Computed values

HSE06 on r2SCAN geometries gives an In atom (with a share of the trapped electrons; neighbours O at 2.05, 2.25 and 2.35 Å; H at 2.23 Å; nearest metal In at 2.91 Å; 1.71 Å from the defect) at an O vacancy with one H 2.6 Å away (charge -1; as H on metal; the missing O was bonded to 3 In and 1 Ga; the metals nearest to the vacant site are In at 1.7 Å, Ga at 2.2 Å, In at 2.2 Å, Ga at 2.5 Å and Ga at 3.5 Å) in amorphous ternary oxide containing indium and gallium in a mole ratio of 2 to 1 (remark: such values missed their lab check, which had only other elements; a learned potential made the glass; metals trap two of the electrons, and in HSE06 such forms are almost never as stable as charge +1) a quadrupole coupling C_Q of ¹¹⁵In of -461 MHz and a field-gradient asymmetry η of 0.77.